{"compound": "SrZrTeO6", "space_group": "#149", "system": "P = 6 GPa", "method": "DD-r2SCANH", "calculated band gap [eV]": 6.08}
{"compound": "WMoCo", "space_group": "#156", "method": "MACE-MPA-0 (machine-learned potential)", "elastic tensor component C11 [GPa]": 266.0, "elastic tensor component C12 [GPa]": 276.3, "elastic tensor component C13 [GPa]": 152.9, "elastic tensor component C33 [GPa]": 316.2, "elastic tensor component C44 [GPa]": -184.5}
{"compound": "PbMoF6", "space_group": "R-3", "method": "PBEsol", "DOS within ~0.2 eV of EF [states/eV per atom]": 0.932, "degree of spin polarisation around EF [%]": 100, "maximum site-projected spin moment [μB]": 1.679}
{"compound": "V3PtB4", "space_group": "#47", "method": "PET-OMAD-S (machine-learned potential)", "G_Hill [GPa]": 154.8, "Young's modulus E in the Hill approximation [GPa]": 386.8, "ν (Hill average)": 0.249, "polycrystalline longitudinal sound velocity [km s⁻¹]": 7.261, "S-wave velocity of the polycrystalline material [km s⁻¹]": 4.195, "Debye temperature derived from elastic moduli [K]": 660.9}
{"compound": "Ga5Al2N7", "space_group": "#44", "system": "Imm2 atomic arrangement with 29% mixed pairs", "method": "PET-OMAD-S (machine-learned potential)", "ΔEf [eV per atom]": -0.85}
{"compound": "CrIr2Te4", "space_group": "#12", "method": "PET-OMat-S (machine-learned potential)", "remark": "without LO-TO splitting", "highest Γ-point phonon frequency [1/cm]": 206}
{"compound": "MgMoF6", "space_group": "#163", "method": "PBEsol+DMFT", "maximum PM-phase persistent d-shell moment [μB]": 1.869, "largest instantaneous d-shell magnetic moment [μB]": 2.089}
{"compound": "ordered In0.5Al0.5Se", "space_group": "#122", "system": "P = 1 GPa", "method": "GLLB-SC", "me* [m0]": 0.36}
{"compound": "Mg3Zn3Se5Te", "space_group": "#156", "method": "PET-OMat-S (machine-learned potential)", "G_Hill [GPa]": 19.10, "Young's modulus E in the Hill approximation [GPa]": 50.41, "elastic tensor component C11 [GPa]": 74.08, "elastic tensor component C12 [GPa]": 36.91, "elastic tensor component C13 [GPa]": 28.89, "elastic tensor component C33 [GPa]": 82.28}
{"compound": "C6H2Br2N2O", "space_group": "P212121", "method": "rVV10", "ΔEf [eV per atom]": 0.05}
{"compound": "Nb2Ru3Sn2", "space_group": "R3m", "method": "HSE06", "ΔEf [eV per atom]": -0.54}
{"compound": "Sc3Ir2Zn", "space_group": "P4/mmm", "method": "LDA", "volume [A^3/atom]": 16.2}
{"compound": "Zr4Pt2NiPd", "space_group": "#6", "system": "(001) plane strained biaxially by +0.8%", "method": "PBEsol+DMFT", "maximum PM-phase persistent d-shell moment [μB]": 0.061, "largest instantaneous d-shell magnetic moment [μB]": 1.044, "mass enhancement m*/m": 1.031}
{"compound": "NiAs-type zirconium monotelluride", "method": "PBEsol", "DOS within ~0.2 eV of EF [states/eV per atom]": 0.358}
{"compound": "InSiO3", "space_group": "#162", "system": "uniaxial strain ε = -3% along [1-100]", "method": "TPSSh", "calculated Eg^dir [eV]": 3.294}
{"compound": "La4Au3Pb", "space_group": "#25", "method": "r2SCAN+SOC", "volume [A^3/atom]": 29.2}
{"compound": "AlFe2Si", "space_group": "#225", "method": "PBEsol", "volume [A^3/atom]": 10.7}
{"compound": "Lu2FeO4", "space_group": "#139", "method": "rMS-RPBEl", "remark": "doubtful: the cells may be in different spin or electronic states, so their differences needn't come from the stated change", "DOS within ~0.2 eV of EF [states/eV per atom]": 0.282, "degree of spin polarisation around EF [%]": -68.28}
{"compound": "MgSnP2O8", "space_group": "#12", "system": "biaxially strained by +1% in the (010) plane, cell otherwise fixed", "method": "B3PW91", "calculated band gap [eV]": 5.11}
{"compound": "BaSrCl4", "space_group": "P4/mmm", "method": "GW (G₀W₀@HSE06)", "calculated band gap [eV]": 7.98}
{"compound": "Au6In5Bi", "space_group": "#155", "system": "uniaxial strain ε = +4.5% along [1-100]", "method": "r2SCAN", "remark": "doubtful", "energy relative to the unstrained structure [meV atom⁻¹]": 6.069}
{"compound": "TiMo3", "space_group": "#166", "system": "(11-20) plane strained biaxially by +1.5%", "method": "r2SCAN", "DOS within ~0.2 eV of EF [states/eV per atom]": 0.772, "Fermi-surface average of vF [10⁵ m/s]": 5.448, "energy relative to the unstrained structure [meV atom⁻¹]": 6.842, "avg. in-plane stress (+ = tension) [GPa]": 4.750}
{"compound": "ordered GaTa0.25Nb0.75O4", "space_group": "#5", "system": "uniaxial strain ε = -3.6% along [001]", "method": "PBEsol", "calculated band gap [eV]": 3.15}
{"compound": "SiC (carborundum)", "space_group": "#82", "measured": "SiC (α, wurtzite, P63mc): electron mass = 0.6 m_e", "method": "r2SCAN", "me* [m0]": 0.29}